Crystal; Space group; System; Functional; Result; experiment
Na6Ho8O18; P21/c, No. 14; -; r2SCAN0; electronic permittivity 3.07; -
delafossite-type NbCuN2; -; -; r2SCAN; "density 6.18 g/cm³; energy above competing phases 137 meV/atom; cohesive energy 5.56 eV/atom"; -
BeV2O4; P21/c; -; r2SCAN+U; "largest atomic moment 1.58 μB; magnetisation 0.71 T; lead of parallel spins over the best other order 1 meV per magnetic atom"; -
Sc2S3; C2/m; -; HSE06; theoretical band gap 1.73 eV; Sc2S3 (Fddd): band gap = 2.8 eV
CuO; Pbam; -; r2SCAN+U; "density 6.32 g/cm³; energy above competing phases 28 meV/atom"; CuO (C2/c): density = 6.45 g/cm³ (298 K)
AuSbTe; C2/c; temperature: 300, bands: hse06, carriers: holes, doping: 19; strained cells' levels (r2SCAN, without spin-orbit coupling); holes' deformation potential 2.8 eV; -
Sc2Zn4AgNaO8; P-3m1, No. 164; -; r2SCAN; theoretical band gap 1.61 eV; -
Al9Co2Sr; Cmc21, No. 36; -; r2SCAN; net moment 0.00 μB per atom; -